Calculated properties

1. monoclinic hafnium oxide (space group P21/c), nearest-neighbor Y_Hf–C_O pair, charge +3, on the O site with 3 Hf at 2.04 to 2.14 Å, atom: O with 1 C at 1.29 Å, 1 Hf at 2.16 Å and 1 Y at 2.35 Å, 1.3 Å from the defect: HSE06 ΔSCF on r2SCAN geometries (remark: such values missed their lab check) O 1s core-level shift relative to the same site in the perfect crystal 3.59 eV, ΔEB(O 1s) relative to the perfect-crystal O site average 3.33 eV
2. (101) surface of α-cristobalite SiO2 with a single-silanol density of 4.9 nm⁻², surface O atom (bonded to H and Si, and to In of the adsorbate; donating an H bond to O; 0.1 Å below the adsorbate-free surface's top heavy atom) beside intact adsorbed InBr3, surface concentration Γ = 0.61 nm⁻²: r2SCAN on r2SCAN+rVV10 geometries ground-state Bader charge of O -1.48 e, q_Bader(O) with the core hole (hole charge included) -0.91 e